Simulation summary

Within DFT-PBEsol, MnFePdNi (space group P3m1) (remark: doubtful) is found to have a net spin moment of 0.05 μB per atom.
LaPt<sub>2</sub>Ni<sub>3</sub> (space group P6/mmm, no. 191) was studied in DFT-PBEsol, where its net spin moment equals 0.13 μB per atom.
Within DFT-HSE06, Mg<sub>2</sub>V<sub>3</sub>O<sub>8</sub> (space group C2/m, no. 12) is found to have a net spin moment of 0.08 μB per atom.
a (101)-oriented Fe<sub>3</sub>Co<sub>2</sub>Pd surface (space group P4/mmm, no. 123) (10.4 Å thick film) was studied in r2SCAN+rVV10, where its net spin moment equals 2.19 μB per atom.
Within vdW-DF2, the (110) surface of TaRu2Fe (space group Fm-3m) (6.5 Å film) is found to have a net spin moment of 0.95 μB per atom.
Sc<sub>4</sub>NbCo<sub>5</sub> (space group P4/mmm, no. 123) was studied in DFT-PBEsol, where its net spin moment equals 0.18 μB per atom.
a (11-20)-oriented NiPtO<sub>3</sub> surface (space group R-3, no. 148) (7.7 Å thick film) was studied in DFT-PBEsol (remark: not the ground state), where its net spin moment equals 0.27 μB per atom.
Within DFT-HSE06, a (10-10)-oriented Fe<sub>3</sub>Co<sub>2</sub>Pt surface (space group P-3m1, no. 164) (10.5 Å thick film) is found to have a net spin moment of 2.37 μB per atom.
Within DFT-PBEsol, a (110)-oriented Co<sub>4</sub>Ga<sub>3</sub>Ge surface (space group P4/mmm, no. 123) (6.0 Å thick film) is found to have a net spin moment of 0.05 μB per atom.
VOF (vanadium(III) oxyfluoride) (space group P4<sub>1</sub>2<sub>1</sub>2, no. 92) was studied in DFT (LDA), where its net spin moment equals 0.67 μB per atom.
MnFe<sub>2</sub>ZnN (space group P4/mmm, no. 123) was studied in DFT-PBEsol, where its net spin moment equals 0.76 μB per atom.
Within DFT-PBEsol, a (100)-oriented MgFe<sub>4</sub>Sn<sub>6</sub> surface (space group I-42m, no. 121) (9.8 Å thick film) is found to have a net spin moment of 0.63 μB per atom.
Within DFT-PBEsol, LaCoAs<sub>2</sub> (space group P4/nmm, no. 129) is found to have a net spin moment of 0.08 μB per atom.
Within DFT-HSE06, CoAgRu (space group P2/m) is found to have a net spin moment of 1.26 μB per atom.
a (010)-oriented CoCrP<sub>2</sub> surface (space group P2<sub>1</sub>/m, no. 11) (10.7 Å thick film) was studied in DFT-r2SCAN, where its net spin moment equals 0.38 μB per atom.
Within DFT-r2SCAN, a (100)-oriented Rb<sub>2</sub>NaMnF<sub>6</sub> surface (space group I4/mmm, no. 139) (8.8 Å thick film) is found to have a net spin moment of 0.40 μB per atom.